Q: What does rev-vdW-DF2 give for the reaction Al(CH3CH(CH2)CH3)2* + ScCl3* → Al(CH3CH(CH2)CH3)2Cl* + ScCl2* on Al/Sc-terminated Al3Sc(111) (remark: this method missed its lab check)?
A: The activation energy E$_{a}$ (reference: reactants adsorbed separately) is 1.05 eV.

Task: estimate the RPBE//rev-vdW-DF2 result for the reaction Al(CH3)3* + RhCl3* → Al(CH3)3Cl* + RhCl2* on Rh(111) (remark: close to its periodic image, so may depend on the cell's size; only an estimate, as no saddle converged; further bonds break past the saddle).
Answer: activation energy E$_{a}$ (reference: reactants adsorbed separately) 0.87 eV

Q: What does RPBE//rev-vdW-DF2 give for the surface reaction CH$_{3}$OH(ads) + O(ads) → CH$_{3}$O(ads) + OH(ads) on Ru(0001) bearing 11.8 preadsorbed O per nm² (supercell area of 1.02 nm²)?
A: The activation energy E$_{a}$ (reference: reactants adsorbed separately) is 0.66 eV, the activation barrier for the back reaction starting from separately adsorbed products is 0.58 eV and the transition-state energy relative to that on the clean surface, both referenced to the gas phase is 1.44 eV.

Q: What does RPBE//rev-vdW-DF2 give for the reaction CH$_{2}$CH* + O* → C$_{2}$H$_{2}$* + OH* on the Pt(111) surface?
A: The activation energy E$_{a}$ (reference: reactants adsorbed separately) is 1.23 eV.

Task: estimate the rev-vdW-DF2 result for the reaction of adsorbed WF with adsorbed H to give adsorbed W and adsorbed HF on the Si-terminated (112) surface of tetragonal WSi$_{2}$ (remark: this method missed its lab check; a much lower path may exist).
Answer: activation energy E$_{a}$ (reference: reactants adsorbed separately) 3.15 eV

Task: estimate the optB88-vdW//rev-vdW-DF2 result for the reaction Co(iPr-amd)* + O* → Co(CH3CH(CH2)NC(CH3)NCH(CH3)CH3)* + OH* on Co(0001) (iPr-amd: N,N'-diisopropylacetamidinate) (remark: the same calculation in rev-vdW-DF2 missed its lab check).
Answer: activation energy E$_{a}$ (reference: reactants adsorbed separately) 1.60 eV

Task: estimate the optB88-vdW//rev-vdW-DF2 result for the reaction MoCp(CO)2(NO)* + H* → Mo(CO)2(NO)* + CpH* on Mo(110) (remark: the same calculation in rev-vdW-DF2 missed its lab check; only an estimate, as no saddle converged).
Answer: activation energy E$_{a}$ (reference: reactants adsorbed separately) 3.50 eV

Task: estimate the optB88-vdW//rev-vdW-DF2 result for SiCl + H → HCl + Si (all species adsorbed on Si-terminated PtSi(011), cell axes b < a < c) (remark: the same calculation in rev-vdW-DF2 missed its lab check).
Answer: activation energy E$_{a}$ (reference: reactants adsorbed separately) 1.92 eV

Q: What does optB88-vdW//rev-vdW-DF2 give for the reaction CuCl* + H* → Cu* + HCl* on Al-terminated θ-CuAl2(001) (remark: the same calculation in rev-vdW-DF2 missed its lab check; a lower minimum lies just before the saddle)?
A: The activation energy E$_{a}$ (reference: reactants adsorbed separately) is 1.70 eV.

Task: estimate the optB88-vdW//rev-vdW-DF2 result for the reaction MoO$_{2}$Cl$_{2}$* + SiCl$_{3}$* → MoO$_{2}$Cl* + SiCl$_{4}$* on the Si-terminated tetragonal MoSi$_{2}$(112) surface (remark: the same calculation in rev-vdW-DF2 missed its lab check; further bonds break past the saddle).
Answer: activation energy E$_{a}$ (reference: reactants adsorbed separately) 1.60 eV

Q: What does r2SCAN+rVV10//rev-vdW-DF2 give for adsorbed NH$_{3}$ + adsorbed F → adsorbed NH$_{2}$ + adsorbed HF on Al-terminated Al$_{3}$Ti(110) (remark: the same calculation in rev-vdW-DF2 missed its lab check; a lower minimum lies just before the saddle)?
A: The activation energy E$_{a}$ (reference: reactants adsorbed separately) is 1.59 eV.

Task: estimate the optB88-vdW//rev-vdW-DF2 result for the formation of RuCl₃* and SiClI₃* from RuCl₄* and SiI₃* on the Ru/Si-terminated (110) facet of CsCl-structured RuSi (remark: the same calculation in rev-vdW-DF2 missed its lab check; the path may rise further; only an estimate, as no saddle converged; further bonds break past the saddle).
Answer: activation energy E$_{a}$ (reference: reactants adsorbed separately) 1.19 eV

Task: estimate the rev-vdW-DF2 result for the reaction CH$_{3}$NC* + O* → CH$_{2}$NC* + OH* on the Cu(111) surface (remark: this method missed its lab check).
Answer: activation energy E$_{a}$ (reference: reactants adsorbed separately) 0.57 eV

Task: estimate the rev-vdW-DF2 result for the conversion of adsorbed AlH(CH$_{3}$)$_{2}$I and adsorbed TaI$_{4}$ into adsorbed Al(CH$_{3}$)$_{2}$I and adsorbed TaHI$_{4}$ on Al-terminated Al$_{3}$Ta(110) (remark: this method missed its lab check; close to its periodic image, so may depend on the cell's size; only an estimate, as no saddle converged; further bonds break past the saddle).
Answer: activation energy E$_{a}$ (reference: reactants adsorbed separately) 1.25 eV

Q: What does RPBE//rev-vdW-DF2 give for the reaction SiH4* + I* → SiH3* + HI* on Si-terminated ZrSi2(021) (axes c < a < b)?
A: The activation energy E$_{a}$ (reference: reactants adsorbed separately) is 1.70 eV.

Q: What does optB88-vdW//rev-vdW-DF2 give for the reaction WOF4* + B* → WOF3* + BF* on W(110) (remark: the same calculation in rev-vdW-DF2 missed its lab check)?
A: The activation energy E$_{a}$ (reference: reactants adsorbed separately) is 0.76 eV.

Task: estimate the optB88-vdW//rev-vdW-DF2 result for the formation of Al(CH₃CH(CH₂)CH₃)2Cl* and RhCl₂* from Al(CH₃CH(CH₂)CH₃)2* and RhCl₃* on the Al/Rh termination of RhAl(110) (remark: the same calculation in rev-vdW-DF2 missed its lab check).
Answer: activation energy E$_{a}$ (reference: reactants adsorbed separately) 0.65 eV

Q: What does r2SCAN+rVV10//rev-vdW-DF2 give for the reaction acac* + H2O* → Hacac* + OH* on Ir(111) (Hacac: acetylacetone (enol), acac: acetylacetonate) (remark: the same calculation in rev-vdW-DF2 missed its lab check; the top lies below the separated reactants or products)?
A: The activation energy E$_{a}$ (reference: reactants adsorbed separately) is 0.15 eV.

Task: estimate the rev-vdW-DF2 result for the reaction MoI2* + H* → MoI* + HI* on Mo/N-terminated β-Mo2N(001) (remark: this method missed its lab check; the program warned about an electronic state; probably too high; only an estimate, as no saddle converged).
Answer: activation energy E$_{a}$ (reference: reactants adsorbed separately) 2.21 eV